* α-quartz SiO2 (P3221), Hf on Si's site next to interstitial Na, charge 0, spin 1/2, about C1 symmetry: r2SCAN on HSE06 geometries (remark: this charge is never the stable one) net spin on all the Hf atoms 0.56 electrons, net spin on all the Na atoms 0.01 electrons, net spin on all the O atoms 0.40 electrons, net spin on all the Si atoms 0.04 electrons